{"formula": "amorphous gallium-zinc oxide (2:1 Ga:Zn)", "case": "O atom (bonded to 3 Ga; 3.11 Å from the defect) at an O vacancy (charge +2; the missing O was bonded to 1 Ga and 2 Zn; nearest metals Ga at 1.9 Å, Zn at 2.9 Å, Ga at 2.9 Å, Zn at 3.0 Å and Zn at 3.1 Å)", "xc": "HSE06 on r2SCAN geometries", "remark": "such values missed their lab check; a learned potential made the glass; the sign means little, as η is near 1", "C_Q(¹⁷O) [MHz]": 4.61}
{"formula": "amorphous gallium-zinc oxide (1:2 Ga:Zn)", "case": "O atom (bonded to 4 Zn; 3.62 Å from the defect) at interstitial H (charge -1; as H on metal; nearest metals Zn at 1.6 Å, Zn at 1.7 Å, Zn at 2.9 Å, Ga at 3.0 Å and Zn at 3.2 Å)", "xc": "r2SCAN", "remark": "such values missed their lab check; a learned potential made the glass; usually not the lowest form at this charge", "C_Q(¹⁷O) [MHz]": 1.47, "electric field gradient asymmetry parameter": 0.66}
{"formula": "amorphous indium-zinc oxide (1:3 In:Zn)", "case": "O atom (bonded to 4 Zn; 3.86 Å from the defect) at an O vacancy (charge +2; the missing O was bonded to 2 In and 2 Zn; nearest metals In at 1.6 Å, Zn at 2.8 Å, In at 2.8 Å, Zn at 3.2 Å and Zn at 3.2 Å)", "xc": "HSE06 on r2SCAN geometries", "remark": "such values missed their lab check; a learned potential made the glass; includes a lasting rearrangement of the glass", "C_Q(¹⁷O) [MHz]": -1.49}
{"formula": "a-InGaZnO (In:Ga:Zn = 2:2:1)", "case": "O atom (bonded to 2 In and 1 Ga at 1.94 to 2.20 Å), defect-free, quenched sample 8", "xc": "r2SCAN", "remark": "such values missed their lab check; a learned potential made the glass", "C_Q(¹⁷O) [MHz]": 4.53, "electric field gradient asymmetry parameter": 0.87}
{"formula": "amorphous In-Ga-Zn oxide (In:Ga:Zn = 5:1:3)", "case": "O atom (neighbours In at 2.13 Å (which has 5 O), Zn at 2.14 Å (5 O), In at 2.19 Å (6 O), In at 2.41 Å (6 O); 3.87 Å from the defect) at interstitial H (charge -1; as H on metal; nearest metals In at 2.0 Å, In at 2.1 Å, In at 2.3 Å, Zn at 2.8 Å and Ga at 3.4 Å)", "xc": "r2SCAN", "remark": "such values missed their lab check; a learned potential made the glass; usually not the lowest form at this charge; the sign means little, as η is near 1", "C_Q(¹⁷O) [MHz]": -1.15, "electric field gradient asymmetry parameter": 0.91}
{"formula": "a-InGaZnO4", "case": "O atom (bonded to 1 In and 2 Ga; 3.46 Å from the defect) at interstitial H (charge -1; as H on metal; nearest metals Zn at 1.7 Å, Ga at 1.9 Å, In at 3.0 Å, In at 3.3 Å and Zn at 3.4 Å)", "xc": "HSE06 on r2SCAN geometries", "remark": "such values missed their lab check; a learned potential made the glass; usually not the lowest form at this charge", "C_Q(¹⁷O) [MHz]": 4.75}
{"formula": "amorphous indium-zinc oxide (2:1 In:Zn)", "case": "O atom (bonded to 3 In and 1 Zn at 1.99 to 2.28 Å), defect-free, quenched sample 2", "xc": "LAK on r2SCAN geometries", "remark": "such values missed their lab check; a learned potential made the glass", "C_Q(¹⁷O) [MHz]": -0.92}
{"formula": "a-InGaZnO (In:Ga:Zn = 4:2:3)", "case": "O atom (bonded to 2 In and 2 Zn at 1.96 to 2.12 Å), defect-free, quenched sample 4", "xc": "r2SCAN with semicore states", "remark": "such values missed their lab check; a learned potential made the glass", "C_Q(¹⁷O) [MHz]": -1.59}